DFT results

When the C₂H₂ adsorbate on (021)-oriented C49 TiSi₂ terminated by its Si plane (lattice constants a < c < b) is calculated with RPBE//rev-vdW-DF2 (remark: the same calculation in rev-vdW-DF2 missed its lab check), the adsorption energy (negative if bound) is -1.76 eV and the formation energy (against CH4(g) and H2(g)) is 2.77 eV.

We ran a collision-limit estimate on PBE0-D3(BJ) with Lindemann falloff on the gas-phase reaction WO2Br → WOBr + O (remark: not checked against measurements) and found that its log10 of an upper bound on the rate constant in s⁻¹ (300 °C, in 100 Pa of N2) is -45.8.

We ran HISS on an O vacancy near the interface of GeO2 on Ge(001) (0.8 Å into the Ge from interface 2, at a site bonded to 2 Ge, Fermi level at the VBM of Ge, against O2 molecules) (remark: one site in one model; not checked against measurements) and found that its formation energy (charge 0) is 3.31 eV.

When an ordered monolayer of the thiol C12H23F3S (R-SH → RS* + H*, R = 12,12,12-trifluorododecyl, H* on a surface anion) on pristine α-Al₂O₃(0001) (3.83 molecules per nm², 3 per cell) is calculated with rev-vdW-DF2 (remark: not checked against measurements; includes a rearrangement of the surface; a surface atom has sunk, which raises the work function, and another form may be as low), the reaction energy per molecule (from the uncoated surface and the gas, negative if favourable) is -2.30 eV and the reaction energy per area (from the uncoated surface and the gas, negative if favourable) is -8.8 eV/nm².

We ran PBE0-D3(BJ) on gaseous MoO2(tBu-amd)2 (tBu-amd: N,N'-di-tert-butylacetamidinato) and found that its Mo-O distance (centre to ligand) is 1.684 Å, its shortest Mo-N distance (centre to ligand) is 2.115 Å, its longest Mo-N distance (centre to ligand) is 2.303 Å, its intrinsic atomic orbital charge on the central Mo is 1.70 e and its Bader charge on the central Mo is 2.64 e.

When cementite-type Pd₃P is calculated with r2SCAN+rVV10//rev-vdW-DF2 (remark: not checked against measurements; counts from a falsely ferromagnetic state of an element), the energy of formation (from solid Pd and black phosphorus) is -0.5 eV per atom.

When the ionizing electron–Si(CF₃)₃ collision producing Si(CF₃)₂ + CF₃⁺ + 2e in the gas phase is calculated with ωB97M-V//ωB97X-D3(BJ) (remark: not checked against measurements), the thermochemical threshold energy at 0 K is 11.14 eV.

When As_Al in IrAl(110) (Al/Ir-terminated, site depth 4.4 Å) is calculated with rev-vdW-DF2, the height of As above the clean surface's top atoms is -4.34 Å, the displacement of As from the lattice site is 0.05 Å, the distance from As to the nearest Ir is 2.51 Å, the distance from As to the nearest Al is 3.05 Å, the Bader charge of As is 0.37 e and the largest displacement of a host atom is 0.09 Å.

When the gas-phase electron-impact dissociative ionization BH₂ + e⁻ → H⁺ + BH + 2e⁻ is calculated with PBE0-D3(BJ)//ωB97X-D3(BJ) (remark: not checked against measurements), the thermochemical threshold energy at 0 K is 17.36 eV.

When the reaction Si-Si + H2O → Si-OH + H-Si of one molecule with one Si-Si bond in hydrogenated amorphous SiC with 42 atomic percent hydrogen (simulated as Si₄₀C₄₄H₆₀) (at one 2.4 Å bond picked for a low transition state, with the attacked Si bonded to 3 C and 1 Si, and the leaving Si to 3 C and 1 Si at angles of 96°, 101° and 118° to the bond, at the transition state) is calculated with r2SCAN+rVV10 (remark: the glass is a bond-switching model; other bonds change too), the Bader charge of the attacked Si is 2.68 e, the Bader charge of the leaving Si is 2.28 e, the Bader charge of the molecule's O is -1.26 e and the Bader charge of the transferred H is -0.26 e.

When the etch step (*Ge)2(*GeH)Si(OH) + HCl(g) → (*Ge)2(*GeH)SiCl + H2O(g) (HCl replacing OH) on Si0.5Ge0.5(100), with OH on each dimer's Si and H on its Ge, on alternate sides of the row (at the Si that starts bonded to O at 1.66, Ge at 2.39, Ge at 2.39 and Ge at 2.46 Å, whose 1.66 Å bond breaks, 1.22 nm² cell) is calculated with rev-vdW-DF2//r2SCAN+rVV10 (remark: r2SCAN+rVV10 missed its lab check on barriers; one random arrangement of the alloy), the activation barrier (from the adsorbed state) is 0.69 eV, the transition-state energy (relative to the separated reactants) is 0.24 eV and the reverse barrier (from the adsorbed products) is 0.89 eV.

When the gas-phase dissociative electron attachment e⁻ + InMe2(OMe) → InMe2⁻ + OCH3 is calculated with r2SCAN-D4//ωB97X-D3(BJ) (remark: not checked against measurements), the thermochemical threshold energy at 0 K is 1.99 eV.

When RuCl(CO)₃(a) → RuCl(CO)₂(a) + CO(a) on the (110) face of CsCl-prototype RuSi terminated by both Ru and Si is calculated with rev-vdW-DF2 (remark: the saddle has no imaginary mode on a rigid slab), the Ru-C distance in the transition state (breaking bond) is 3.30 Å, the net Bader charge on the adsorbate in the transition state is -0.88 e and the zero-point correction to the forward barrier is -0.02 eV.

We ran PBEsol on r2SCAN+rVV10 geometries on indium substituting for gallium at the 180-degree domain wall on (21-30) in wurtzite GaN (an IDB* with a kink every 2½ cells, whose step moves those kinks, charge 0, one defect per 87 Å² of wall) (remark: not checked against measurements) and found that its binding energy to the wall (positive if they attract) is 0.015 eV and its size of its energy difference between the two domains is 0.000 eV.

We ran r2SCAN+rVV10//rev-vdW-DF2 on H₂ adsorbed on the Mo(110) surface precovered with 5.3 × 10^14 Cl atoms/cm² (1.12 nm² cell) (remark: the same calculation in rev-vdW-DF2 missed its lab check on clean surfaces; it may split as it lands) and found that its change in adsorption energy from the clean surface (positive if weaker) is 0.26 eV.

When fluorine interstitial defect in a-In-Zn-O, In/Zn = 5/1 (at a site where it rests at charge -1 as a fluoride ion, with F bonded to In at 2.19 Å, In at 2.25 Å, In at 2.34 Å, Fermi level at the conduction band minimum, against ½F2) is calculated with HSE (remark: a learned potential made the glass; not checked against measurements; one site in one model), the formation energy (charge -1) is -2.60 eV.

We ran r2SCAN+rVV10 on the reaction Ga-O + H2O → Ga-OH + H-O of one molecule with one Ga-O bond in non-crystalline Ga₂O₃ (at one 1.79 Å bond picked for a low product, with the attacked Ga bonded to 4 O, and the leaving O to 2 Ga at an angle of 103° to the bond, in the product) (remark: a learned potential made the glass; other bonds change too; the attacked bond doesn't fully break) and found that its Bader charge of the attacked Ga is 1.99 e, its Bader charge of the leaving O is -1.27 e, its Bader charge of the molecule's O is -1.29 e and its Bader charge of the transferred H is 0.64 e.

When an O vacancy with added F near the interface of amorphous HfO2 on amorphous InGaZnO4 (2.4 Å into the amorphous InGaZnO4 from interface 1) is calculated with r²SCAN (remark: one site in one model; includes a wider rearrangement of the stack; a lower structure may be missing; not checked against measurements), the binding energy (positive if bound) relative to a free F atom (Fermi level at the VBM of amorphous InGaZnO4) is 3.26 eV, the binding energy (positive if bound) relative to a free F atom (Fermi level at mid-gap of amorphous InGaZnO4) is 4.01 eV and the binding energy (positive if bound) relative to a free F atom (Fermi level at the CBM of amorphous InGaZnO4) is 4.77 eV.

We ran r²SCAN on InP (F-43m) (in tension along [111], other stresses relaxed) and found that its transverse strain (along [1-10], at 15% tensile strain) is -2.0 %, its transverse strain (along [1-10], at 16.4% tensile strain) is -2.0 %, its transverse strain (along [1-10], at 17.5% tensile strain) is -2.0 %, its transverse strain (along [1-10], at 18.8% tensile strain) is -1.9 % and its transverse strain (along [1-10], at 20% tensile strain) is -1.8 %.

We ran r2SCAN + T-matrix and Boltzmann transport on Li at the Hf position in monoclinic HfO₂ (charge -3, no free-carrier scattering, averaged over directions) (remark: this method missed its lab check on dopants that give free carriers; the defect's scattering is probably a little low; the host's anharmonic force constants fit less well than usual; rough, as an atom is too loosely held to be harmonic) and found that its lattice thermal conductivity at 300 K (1e17 defects/cm³) is 13.0 W/(m K), its lattice thermal conductivity at 300 K (1e18 defects/cm³) is 13.0 W/(m K), its lattice thermal conductivity at 300 K (1e19 defects/cm³) is 12.4 W/(m K), its lattice thermal conductivity at 300 K (1e20 defects/cm³) is 9.33 W/(m K) and its lattice thermal conductivity at 300 K (1e21 defects/cm³) is 4.28 W/(m K).

When an N dangling bond (backed by two Si and one Ga) near the interface of Si3N4 on the polar faces of GaN (1.1 Å into the amorphous Si3N4 from interface 1, the Ga face, (0001), of GaN against Si3N4, total charge 0, reaction: N• + H2 → N-H + H) is calculated with LC-ωPBE (remark: one path at one site in one model; the released atom ends up bonded, not free; an end point may not be fully relaxed; more than one step, with one saddle converged; not checked against measurements), the energy of the transition state relative to the neutral dangling bond alone and H2 in the gas is 2.05 eV.

We ran r²SCAN on an O atom (bonded to 2 In, 1 Ga and 1 Zn; 3.81 Å from the defect) at interstitial H (charge -1; as H on metal; nearest metals In at 1.8 Å, Ga at 2.6 Å, Zn at 2.7 Å, Zn at 2.7 Å and In at 2.7 Å) in amorphous In-Ga-Zn oxide (In:Ga:Zn = 2:1:1) (remark: such values missed their lab check; a learned potential made the glass; usually not the lowest form at this charge; includes a lasting rearrangement of the glass) and found that its quadrupole coupling C_Q of ¹⁷O is 3.14 MHz and its field-gradient asymmetry η is 0.80.

We ran r²SCAN on an In atom (with a share of the trapped electrons; neighbours O at 2.12, 2.18, 2.25 and 2.41 Å; nearest metal In at 2.84 Å; 1.97 Å from the defect) at an O vacancy holding one H (charge -1; as H on metal; the missing O was bonded to 4 In; nearest metals In at 1.9 Å, In at 2.0 Å, In at 2.5 Å, In at 2.7 Å and Ga at 3.6 Å) in low-density a-InGaZnO₄ (ρ = 5.53 g/cm³) (remark: such values missed their lab check, which had only other elements; a learned potential made the glass; metals trap two of the electrons, and in HSE06 such forms are almost never as stable as charge +1; includes a lasting rearrangement of the glass) and found that its quadrupole coupling C_Q of ¹¹⁵In is -262 MHz and its field-gradient asymmetry η is 0.88.

We ran transition-state theory on r2SCAN+rVV10 on TiCl4 adsorbed on a full inhibitor layer of aniline (bound by aniline + OH* → C6H6N* + H2O; 2.7 per nm²) on a-TiO₂ with an OH site density of 4.1 sites/nm² (1.46 nm² cell) (remark: not checked against measurements; one patch of a glass that a learned potential made; with estimated vibrations) and found that its Arrhenius activation energy of molecular desorption (250 °C) is 1.83 eV, its log10 of the prefactor of molecular desorption in s⁻¹ (250 °C) is 16.3, its log10 of the rate constant of molecular desorption in s⁻¹ (150 °C) is -5.4, its log10 of the rate constant of molecular desorption in s⁻¹ (250 °C) is -1.3 and its log10 of the rate constant of molecular desorption in s⁻¹ (350 °C) is 1.6.